formula  case  functional  remark  barrier to permeation (highest point of the easiest path through the glass, relative to the free gas) [eV]  barrier to diffusion (highest point of the easiest path through the glass, relative to the lowest site) [eV]
compacted SiO2 glass  one Kr atom, diffusion bottleneck of a single cell, in an Si8O8 ring, centered 1.69 Å from the closest atom of the guest-free glass, closest contact d(Kr–O) = 2.60 Å  rev-vdW-DF2 on r2SCAN+rVV10 geometries  not checked against measurements; the glass is a bond-switching model  2.97  2.90